Calculated properties

When oxygen vacancy near the a-HfO2/a-InGaZn4O7 interface (z = 3.1 Å into a-HfO2 (z = 0 at interface 2), bonding neighbors: 3 Hf, 1 Zn) is calculated with HSE06 (remark: one site in one model; shallow levels aren't counted; a nearby site is lower; a lower state of another sort isn't counted; a lower structure may be missing), the q for E_VBM ≤ E_F ≤ E_CBM in a-InGaZn4O7 is 2 e.

We ran r²SCAN on defect complex V_O + 2 F near the heterointerface of an amorphous Al2O3 film on amorphous InGaZn4O7 (0.4 Å into the a-Al2O3 from interface 2) (remark: one site in one model; shallow levels aren't counted) and found that its q for E_VBM ≤ E_F ≤ E_CBM in a-InGaZn4O7 is 0.00 e.